{"formula": "C₁₄H₁₃N₃O₃", "sg": "Cc", "xc": "r²SCAN+rVV10", "energy above hull (E_hull) [meV/atom]": 256, "atomization energy per atom [eV atom⁻¹]": 5.04, "mass density [g/cc]": 1.51}
{"formula": "Ca₂ZrSnO₆", "sg": "R3", "xc": "r²SCAN", "electron effective mass for density of states calculations [m_0]": 1.6, "conduction band effective density of states N_c at room temperature [cm^-3]": 5.3e+19, "ΔE to next CB [eV]": 1.02, "hole eff. mass [m_0]": 5.9, "hole DOS mass m_dh [m_0]": 17, "N_v at room temperature [cm^-3]": 1.7e+21}
{"formula": "LaCuGa₂Si", "sg": "Imm2", "xc": "r²SCAN", "absorption cross section per unit volume of a small sphere in water from 400 to 700 nm [μm²/μm³]": 12, "absorption cross section per unit volume of a small sphere in water from 700 to 1350 nm [μm²/μm³]": 4.8}
{"formula": "Pt₂CuIn", "sg": "I4/mmm", "xc": "r²SCAN", "E_form [eV atom⁻¹]": -0.4}
{"formula": "TiRhAuZn", "sg": "P4mm", "xc": "r²SCAN", "imaginary part of the interband dielectric function at 0.5 eV": 69, "imaginary part of the interband dielectric function at 0.75 eV": 49, "imaginary part of the interband dielectric function at 1 eV": 49, "imaginary part of the interband dielectric function at 1.25 eV": 35, "imaginary part of the interband dielectric function at 1.5 eV": 29, "imaginary part of the interband dielectric function at 2 eV": 17}
{"formula": "Sr₂LaSb₂", "sg": "P3̄m1", "xc": "r²SCAN+rVV10", "Sr–Sb nearest-neighbor distance [Å]": 3.21, "La–Sb nearest-neighbor distance [Å]": 3.39}
{"formula": "RbNpSn₂Br₈", "sg": "P2/m", "xc": "r²SCAN+U", "occupied Sn 5s band centre relative to the VBM [eV]": -5.45, "tin 5p occupation number per atom": 1.4, "bromine 4p occupation number per atom": 5.4, "occupied Br 4p band centre relative to the VBM [eV]": -2.45}
{"formula": "HfVRu2", "sg": "Fm-3m", "xc": "r²SCAN", "hafnium 5d occupation number per atom": 2.9, "band center ε_5d − E_F of occupied Hf states [eV]": -3.27, "vanadium 3d occupation number per atom": 3.7, "band center ε_3d − E_F of occupied V states [eV]": -2.32, "ruthenium 4d occupation number per atom": 7.4, "band center ε_4d − E_F of occupied Ru states [eV]": -3.02}